Calculated properties

In4GaAsSb4 (R3m) by DFT-LDA → cell volume per atom 31.3 Å^3/atom
distrontium silicate (Fddd) by DFT (PBEsol) → bulk modulus B0 91 GPa